Simulation summary

compound  case  theory  remark  result
a-HfO₂/a-In₃GaZn₂O₈ stack  O atom (bonded to 1 Ga at 1.80 Å, 1 Zn at 1.95 Å and 1 In at 2.14 Å; 3.0 Å from the defect's centre; 1.7 Å into the amorphous In3GaZn2O8 from the interface) at an O vacancy with added F (charge +1; 0.6 Å into the amorphous In3GaZn2O8 from the interface) in a stack  PBEsol ΔSCF on HSE06 geometries  atoms' shifts narrowly missed their lab check; one small model of the interface; includes a wider rearrangement of the stack  O 1s BE shift (reference: mean peak position inside the amorphous In₃GaZn₂O₈, defect absent) 0.28 eV; initial-state contribution to the O 1s core-level shift relative to the mean line position inside defect-free amorphous In₃GaZn₂O₈ 0.18 eV; core-hole relaxation contribution to the O 1s chemical shift vs. the defect-free a-In₃GaZn₂O₈ interior average 0.10 eV
amorphous In-Ga-O with In:Ga = 2:1  O atom (neighbours Ga at 1.94 Å (which has 5 O), In at 2.01 Å (5 O), In at 2.06 Å (4 O); 3.83 Å from the defect) at interstitial H (charge -1; as H on metal; nearest metals In at 1.9 Å, In at 1.9 Å, In at 2.8 Å, In at 3.0 Å and In at 3.3 Å)  LAK ΔSCF on r²SCAN geometries  not checked against measurements; a learned potential made the glass; usually not the lowest form at this charge; includes a lasting rearrangement of the glass; without the cell's charged background, about 0.2 eV higher per unit of positive charge  O 1s core-level shift (CLS) from the mean O binding energy in the pristine film -0.35 eV
hydroxylated α-cristobalite SiO₂(101) (single silanols, 4.9 OH/nm²)  O atom (in C5H7HfO2; bonded to H and Hf; accepting an H bond from O, donating an H bond to O; one of 2 alike) of the adsorbed product of the step O-Hf(C5H5)(NMe2)(OH)* + H2O → O-Hf(C5H5)(OH)2* + HNMe2 (earlier: HfCp(NMe2)3 binds at O-H and loses NMe2 as HNMe2, then H2O replaces the grafted group's NMe2 with OH, releasing HNMe2), adsorbate coverage of 0.61 per nm²  r²SCAN ΔSCF on r²SCAN+rVV10 geometries  not checked against measurements; the product may have lower forms  ΔBE(O 1s) vs. gas-phase H₂O (reference O bonded to 2 H) -2.54 eV; O 1s initial-state shift vs. O bound to 2 H in H₂O(g) 0.19 eV; screening contribution to the O 1s binding energy shift with respect to O bound to 2 H atoms in gaseous H₂O -2.73 eV
InGaZnO₄ in the amorphous phase  O atom (neighbours Ga at 1.94 Å (which has 5 O), In at 2.08 Å (6 O), Zn at 2.12 Å (5 O), In at 2.39 Å (6 O); 2.18 Å from the defect) at an O vacancy (charge +2; the missing O was bonded to 1 In and 3 Zn; nearest metals Zn at 2.0 Å, Zn at 2.1 Å, In at 2.3 Å, Zn at 2.6 Å and In at 3.2 Å)  r²SCAN ΔSCF  not checked against measurements; a learned potential made the glass; without the cell's charged background, about 0.2 eV higher per unit of positive charge  O 1s core-level shift (CLS) from the mean O binding energy in the pristine film 0.14 eV
amorphous 1:3:2 indium-gallium-zinc oxide  O atom (neighbours Ga at 1.83 Å (which has 4 O), Ga at 1.85 Å (4 O), Zn at 1.94 Å (5 O); 2.35 Å from the defect) at interstitial H (charge -1; as H on metal; nearest metals Zn at 1.6 Å, In at 2.1 Å, Ga at 2.4 Å, Ga at 3.1 Å and Ga at 3.2 Å)  r²SCAN ΔSCF  not checked against measurements; a learned potential made the glass; usually not the lowest form at this charge; includes a lasting rearrangement of the glass; without the cell's charged background, about 0.2 eV higher per unit of positive charge  O 1s core-level shift (CLS) from the mean O binding energy in the pristine film -0.26 eV
cassiterite (O₂Sn)  As(Sn), charge +1, atom: O with 1 As at 1.88 Å and 2 Sn at 2.13 to 2.15 Å, 1.9 Å from the defect  HSE06 ΔSCF on r²SCAN geometries  such values missed their lab check  ΔBE(O 1s) vs. defect-free bulk 0.73 eV
amorphous 10:1:1 indium-gallium-zinc oxide  random atom, in the absence of defects  LAK ΔSCF on r²SCAN geometries  not checked against measurements; a learned potential made the glass  O 1s core-level binding energy shift relative to the O average in the defect-free film, averaged over the 5 sites bonded to 3 In and 1 Ga 0.15 eV; O 1s core-level binding energy shift relative to the O average in the defect-free film, averaged over the 4 sites bonded to 3 In and 1 Zn 0.27 eV; avg. ΔBE(O 1s) (8 sites bonded to 4 In, vs. mean O BE of the defect-free film) -0.01 eV; mean Zn 2p core-level binding-energy shift over 8 sites (relative to the Zn mean in the defect-free film) 0.01 eV; lowest of 8 site-resolved zinc 2p binding-energy shifts, with the zinc mean in the defect-free film taken as zero -0.25 eV; highest Zn 2p core-level shift among 8 sites, relative to the mean Zn 2p binding energy of the defect-free film 0.44 eV
In₂O₃ in the amorphous phase  O atom (of a hydroxyl; neighbours In at 2.24 Å (which has 6 O), In at 2.26 Å (6 O), In at 2.27 Å (6 O); H at 0.996 Å; 1.0 Å from the defect) at interstitial H (charge -1; as a hydroxyl; nearest metals In at 2.9 Å, In at 2.9 Å, In at 2.9 Å, In at 3.0 Å and In at 3.0 Å)  LAK ΔSCF on r²SCAN geometries  a learned potential made the glass; it may ionize in a larger cell; metals trap two of the electrons, and in HSE06 such forms are almost never as stable as charge +1; includes a lasting rearrangement of the glass; without the cell's charged background, about 0.2 eV higher per unit of positive charge  O 1s core-level shift (CLS) from the mean O binding energy in the pristine film 1.93 eV